ordered Hg0.5Zn0.5S (Pmn2_1), (100) surface, thickness t = 9.8 Å | r2SCAN+D3(BJ)+SOC (remark: doubtful: it includes the strain energy of another functional's geometry) | specific surface energy 0.49 J m-2
InBiO4 (Cmmm), (010) surface, thickness t = 10.6 Å | MACE-MPA-0 (machine-learned potential) | specific surface energy 0.34 J m-2
NbW2 (P-3m1), (10-10) surface, 3.9 Å film | DFT-r2SCAN | specific surface energy 3.44 J m-2
Zr2Ti2CN3 (R3m), (11-20) surface, 4.7 Å film | DFT-r2SCAN (remark: doubtful: it includes the strain energy of another functional's geometry) | specific surface energy 3.08 J m-2